First-principles data

Al [Fm-3m], Ti randomly substituted for Al, concentration of 12.0 per 100 host sites, no thermal vibrations, isotropic average / r²SCAN + Kubo-Greenwood on PBEsol geometries / residual resistivity 67.8 μΩ cm / residual resistivity per defect concentration 5.6 μΩ cm per % of sites
monoclinic (P21/c) HfO2 with Se on 3.12% of the anion sites, stress-free, Hf32O62Se2 cell / r²SCAN+rVV10 / monoclinic angle 98.7 degrees / volume per cation site 34.72 Å³
wurtzite GaN [P63mc], Mn on Ga's site next to a vacancy of N, charge 0, spin 5/2, about Cs symmetry / DD-PBE0 on HSE06 geometries / net spin on all the Ga atoms 0.16 electrons / net spin on all the Mn atoms 4.53 electrons / net spin on all the N atoms 0.32 electrons
a-SiO2 with free OH at 1.4 per nm², ligand transfer O* + SOBr2 → O-SOBr* + Br*, which hands Br to a top Si atom (originally bonded to 4 O), cell area 1.45 nm² / HSE06-D3(BJ)//r²SCAN+rVV10 (remark: not checked against measurements; a lower path may exist; one patch of a glass that a learned potential made; the barrier may be largely the molecule's release from another site; the site is in a strained three-membered ring; the surface is metastable, as it has a lower form) / activation barrier (from the adsorbed state) 1.90 eV / transition-state energy (relative to the separated reactants) 0.99 eV / reverse barrier 2.21 eV / overall barrier (largest rise from any state to a later one) 1.90 eV
pair of Pt(111) electrodes separated by amorphous HfO2, Pt atom (bonded to 9 Pt at 2.77 to 3.06 Å and 2 Hf at 2.88 to 3.15 Å; 2.9 Å from the defect's centre; 0.3 Å outside the electrode's outer plane) at H on O's site (1.9 Å into the amorphous HfO2 from the electrode's outer plane) in a stack / r²SCAN ΔSCF (remark: atoms' shifts narrowly missed their lab check; one small model of the interface; the stack has a lower, rebuilt form; includes a wider rearrangement of the stack; atoms move off their sites) / core-level Pt 4f binding-energy shift (relative to the same atom without the defect) -0.21 eV
the reaction HCOOH* → HCOO* + H* on Ir(211) precovered with 1.6 hfac per nm², 1.82 nm² cell, hfac: hexafluoroacetylacetonate / r²SCAN+rVV10//rev-vdW-DF2 (remark: not checked against measurements) / reaction energy (each species adsorbed separately) -1.01 eV
Cl elimination from adsorbed Si2Cl6 to adsorbed SiCl2SiCl3 on Si-terminated IrSi(011) (lattice axes b < a < c) carrying 10.2 P/nm², A = 1.57 nm² / rev-vdW-DF2 (remark: this method missed its lab check on clean surfaces' barriers; the surface itself rearranges; the layer rearranges into a higher form than its reference, and a lower one may exist; an adsorbed state may be short-lived; the saddle has no imaginary mode on a rigid slab; DFT didn't follow the whole path) / reverse activation barrier from the separately adsorbed products 0.40 eV
Si(100)-(2×1), with one Br on each dimer atom, recoil ejection of Si from the surface, kick along the outward normal to the Si atom, which has 4 Si-Si bonds to the surface and lies 3.31 Å below the highest atom, 1.18 nm² cell at 0 K, one trajectory after a recoil of 17.93 eV / r²SCAN molecular dynamics / force pulling the Si back (at 116.45 fs) 0.28 eV/Å
amorphous 1:4:1 indium-gallium-zinc oxide, O atom (bonded to 2 Ga and 1 Zn at 1.81 to 2.07 Å), melt-quench model no. 3, without defects / LAK on r²SCAN geometries (remark: such values missed their lab check; a learned potential made the glass) / quadrupole coupling C_Q of ¹⁷O 5.61 MHz
amorphous 1:1:4 indium-gallium-zinc oxide, Zn atom (with a share of the trapped electrons; neighbours O at 1.86 and 2.01 Å; H at 2.00 Å; nearest metal In at 2.57 Å; 2.0 Å from the defect) at an O vacancy holding one H (charge -1; as H on metal; the missing O was bonded to 1 In and 3 Zn; nearest metals Zn at 1.7 Å, Zn at 1.9 Å, Zn at 2.0 Å, In at 2.4 Å and Zn at 3.6 Å) / r²SCAN (remark: a learned potential made the glass; it may ionize in a larger cell; metals trap two of the electrons, and in HSE06 such forms are almost never as stable as charge +1; includes a lasting rearrangement of the glass) / gain of s electrons in the atom's sphere (relative to the same atom without the defect) 0.06
Ti/Ru(0001) (single adatom, 3% biaxial tensile strain) / transition-state theory on PBEsol with r²SCAN+rVV10's prefactor (remark: not checked against measurements) / rate per path of hopping in the easiest direction (25 °C) 3e+06 s⁻¹ / rate per path of hopping in the easiest direction (100 °C) 5.3e+07 s⁻¹ / rate per path of hopping in the easiest direction (250 °C) 1.4e+09 s⁻¹ / rate per path of hopping in the easiest direction (400 °C) 8.9e+09 s⁻¹
bare Mo(110), band of the symmetric Mo-N stretch of N bonded to C and three Mo (mixed with the motion of the slab's own bonds; one mode per cell) at the reacting site after the step NMe2* → NMe* + CH3* (earlier: NMe2 is adsorbed alone), 1.1 nm² cell / GGA-PBEsol (remark: the product may have lower forms) / mean length of the stretching bonds 2.094 Å
interstitial F near the interface of amorphous HfO2 on amorphous InGa3Zn2O8, 5.4 Å into the amorphous InGa3Zn2O8 from interface 1, bonded to 1 Ga at charge +1, bonded to 2 Zn at charge -1 / HSE (remark: one site in one model) / net spin moment (charge state 0) 1 μB / length of the F atom's shortest bond, to Ga (charge state 0) 1.856 Å / intrinsic atomic orbital (IAO) charge of the F atom (charge state 0) -0.58 e / largest Hirshfeld spin of one atom, on O (charge state 0) 0.81 μB
alpha-Al2O3, vacancy–Ga defect pair (V_Al–Ga_Al), charge -1, spin 1, about C1 symmetry, nucleus: O with 4 Al at 1.86 to 2.01 Å, 2.5 Å from the atom with the most spin / HSE / principal ¹⁷O hyperfine value (smallest in size) 0.76 MHz / principal ¹⁷O hyperfine value (middle in size) 0.91 MHz / principal ¹⁷O hyperfine value (largest in size) -25.8 MHz / core-polarization part of the isotropic ¹⁷O hyperfine coupling 7.37 MHz
β-Ga2O3 [C2/m], substitutional vanadium impurity at the Ga site, on Ga bonded to 6 O at 2.00 Å on average, magnetization 1 μB per cell at charge +1 and 2 μB per cell at charge 0 / HSE (remark: such barriers missed their lab check, and real ones can be far lower) / classical capture barrier from the configuration-coordinate curves (electron capture at charge +1) 0.17 eV / Marcus capture barrier (electron capture at charge +1) 0.18 eV
a shorted capacitor of polar (Pca21) Hf0.5Zr0.5O2 (001) between O-ended RuO2(100) electrodes, 8 cation planes thick, ordered alloy, rutile RuO2 strained to fit the film, abrupt single-domain model, polarization counted from cubic fluorite, with 1/2 O added for each outermost cation at its top interface, polarized away from the top interface / TASK on r²SCAN+rVV10 geometries (remark: not checked against measurements; sensitive to spin; the film became distorted at an interface; sensitive to spin in the reference capacitor; the reference film became distorted at an interface) / shift of the top interface's electron barrier from the stoichiometric interface's 0.43 eV